Computed values

cubic diamond (C), complex formed by a substitutional N impurity and a substitutional Be impurity, charge +1, spin 1, about C3v symmetry, nucleus: C with 4 C at 1.51 to 1.55 Å, 1.51 Å from the atom with the most spin, mean of 6 alike
functional: PBEsol on HSE06 geometries
carbon-13 contact hyperfine coupling: -0.47 MHz
¹³C anisotropic hyperfine parameter b (A∥ = a + 2b): 1.72 MHz
local spin population from Voronoi analysis: 0.027 electrons

pristine W(110), surface W atom (bonded to H and 10 W, and to C of the adsorbate; level with the adsorbate-free surface's top heavy atom; one of 2 alike) beside intact adsorbed tricarbonyl(1,3-cyclohexadiene)ruthenium, coverage 0.88 per nm²
functional: r2SCAN ΔSCF on r2SCAN+rVV10 geometries
remark: its lab check passed, but had no case like this; partly dissociated, with a bond stretched by over 18%
BE(W 4f7/2) relative to the Fermi edge with single-line experimental calibration: 31.16 eV
W 4f7/2 BE shift from the substrate signal: -0.23 eV
W 4f7/2 BE shift from the substrate line (initial-state part only): -0.09 eV
final-state (screening) contribution to the W 4f7/2 binding energy shift from the substrate line: -0.14 eV

amorphous oxide of In and Ga in the atomic ratio 2:1, In atom (bonded to 6 O; 3.86 Å from the defect) at an O vacancy holding one H (charge -1; as H on metal; the missing O was bonded to 1 In and 2 Ga; nearest metals Ga at 1.8 Å, Ga at 2.0 Å, In at 2.4 Å, Ga at 2.8 Å and In at 3.1 Å)
functional: DFT-r2SCAN
remark: not checked against measurements; a learned potential made the glass; it may ionize in a larger cell; metals trap two of the electrons, and in HSE06 such forms are almost never as stable as charge +1; without the cell's charged background, about 0.2 eV higher per unit of positive charge; with the core hole its sign may differ
initial-state In 1s core-level shift (CLS) from the mean In binding energy in the defect-free film: -0.12 eV
In 1s BE shift (initial state only, same atom, defective minus pristine): -0.08 eV

Sb2Te3, recoiling Te atom, tetradymite structure, bonded to 6 Sb, 140-atom cell at 0 K, at r2SCAN+rVV10's lattice, kicked along [0.07 -1 0.93 0.13], 47° from pointing at a bonded neighbour, on a line that passes 1.9 Å from the Te atom 4.0 Å ahead, one trajectory after a recoil of 13.1 eV
functional: r2SCAN molecular dynamics
ΔE_pot at 80.19 fs (relative to the pristine crystal): 7.07 eV
ΔE_pot at 120 fs (relative to the pristine crystal): 7.89 eV
ΔE_pot at 176.9 fs (relative to the pristine crystal): 9.31 eV
ΔE_pot at 266.9 fs (relative to the pristine crystal): 9.54 eV
ΔE_pot at 394.4 fs (relative to the pristine crystal): 9.49 eV
ΔE_pot at 589.4 fs (relative to the pristine crystal): 7.81 eV

TS1 for Sn–O cleavage by H₂SO₄ in the SnO₂ cluster model Sn(OH)₃-OSn(OH)₃ in aqueous solution, 3 further explicit waters, etchant at 1 mol/L, its parts already together, a path on which the metal first binds the new group; at this point: Sn-O forms
functional: ωB97M-V/SMD//B3LYP-D4
Wiberg bond index of the forming Sn–O bond: 0.07

outward diffusion of Si at the Nb(110) surface, 1.6 Si atoms/nm², from its most stable site 2.15 to 4.3 Å deep to that on the surface
functional: r2SCAN+rVV10 on rescaled rev-vdW-DF2 geometries
remark: not checked against measurements; metastable, as a structure with a displaced host atom lies lower; a lower route may have been missed; the saddle leads to a state with a displaced host atom; not the effective barrier, as the route passes a lower minimum that would trap the atom
saddle-point energy relative to the initial site, ZPE not included: 1.17 eV

amorphous oxide of In and Ga in the atomic ratio 1:2, In atom (bonded to 6 O at 2.07 to 2.50 Å), defect-free, quenched sample 3
functional: DFT-r2SCAN
remark: such values missed their lab check, which had only other elements; a learned potential made the glass
¹¹⁵In quadrupolar coupling constant C_Q: -262 MHz
quadrupolar asymmetry: 0.58

initially clean anatase TiO₂(001) after adsorption of 1.6 HF/nm², reaction HF(g) → HF(surface, split or whole), 1.28 nm² cell
functional: RPBE//r2SCAN+rVV10
remark: not checked against measurements; a rebuilt layer, which a real surface needn't reach; the starting surface has a lower form
interval-averaged reaction energy (coverage from 0.8/nm² to the current coverage): -1.91 eV

α-cristobalite SiO₂(101) surface with 4.9 single silanol groups/nm², reaction O-AlMe2* + tBuOH → O-AlMe(OtBu)* + CH4 (co-reactant's ligand exchange; following O-H* + AlMe3 → O-AlMe2* + CH4; the grafted Al is bonded to one O and one OH of the surface), 1.63 nm² cell
functional: HSE06-D3(BJ)//r2SCAN+rVV10 with a ωB97M-V cluster correction
remark: not checked against measurements
reactant adsorption energy (negative if bound): -1.11 eV
E(separated products) − E(separated reactants): -1.17 eV
energy of reaction with all products still adsorbed, relative to the isolated reactants: -1.47 eV
energy change on desorption of the product molecule (adsorbed → gas): 0.30 eV

wurtzite GaN [P63mc], Fe on Ga's site next to interstitial Li, charge +1, spin 5/2, about Cs symmetry, nucleus: Ga with 4 N at 1.94 to 1.95 Å, 3.19 Å from the atom with the most spin, mean of 2 alike, the lower in isotropic coupling's size of 2 such
functional: PBEsol on HSE06 geometries
remark: the isotropic part lacks core polarization
isotropic hyperfine parameter a(⁶⁹Ga): 9.67 MHz
⁶⁹Ga anisotropic hyperfine parameter b (A∥ = a + 2b): 1.28 MHz

bixbyite In₂O₃, complex formed by O-site N and In-site Ga, charge 0, spin 1/2, on the In site with 6 O at a mean 2.19 Å, about C1 symmetry, nucleus: In with 5 O at 2.17 to 2.21 Å and 1 N at 2.25 Å, 2.25 Å from the atom with the most spin
functional: PBEsol on HSE06 geometries
remark: the isotropic part lacks core polarization
A_iso(¹¹⁵In): -158 MHz
axial hyperfine parameter b for indium-115 (with A∥ = a + 2b): 2.35 MHz

ZnO:Y with compensating cation vacancies, layered hexagonal with the layers fixed flat, cation-site fractions 12.5% Y and 6.25% vacant, stress-free, one quasi-random Zn39Y6O48 cell
functional: DFT (LDA)
remark: not checked against measurements
relative energy (wurtzite phase = 0): 121.6 meV per formula unit